First-principles data

## Li₂FeCoP₂ in P-4m2, point defect Na_Li, substituted fraction x = 1/8
DFT-LDA results
N(E) within ~0.4 eV of E_F: 0.334 states/eV per atom

## LiHg₃ in P6₃/mmc, point defect Cd_Li, +1.2% biaxial strain in the (0001) plane, 1/6 doping
AM05 results
N(E) within ~0.4 eV of E_F: 0.265 states/eV per atom

## (010)-oriented orthorhombic PtSi surface in Pnma, thickness t = 3.6 Å
DFT (PBEsol) results
N(E) within ~0.4 eV of E_F: 0.555 states/eV per atom

## Si₄GeC₃ in P-43m, point defect As_Ge, substituted fraction x = 1/4
r2SCAN meta-GGA results
N(E) within ~0.4 eV of E_F: 0.040 states/eV per atom

## (11-20)-oriented α-Zr surface in P6₃/mmc, thickness t = 8.0 Å
r2SCAN+rVV10 results
N(E) within ~0.4 eV of E_F: 1.189 states/eV per atom

## Mn₂Co₂₁B₆ in Fm-3m, neutral point defect V_Co (12-fold site), 29-atom supercell
DFT (PBE) results
N(E) within ~0.4 eV of E_F: 1.125 states/eV per atom
spin polarisation of the electronic states near the Fermi level: -31.36 %
total spin moment per cell: 26.91 μ_B
largest single-site spin moment (m_max): 2.839 μ_B

## Zr3TiSi4 in Pm, In substituting for Si (site 2 of 4), 1 in 16
DFT (PBEsol) results
N(E) within ~0.4 eV of E_F: 0.365 states/eV per atom

## Co2P in I4/mmm, neutral Co vacancy, under +1.5% of biaxial strain in the (001) plane, 24-atom cell
r2SCAN+rVV10 results
N(E) within ~0.4 eV of E_F: 0.565 states/eV per atom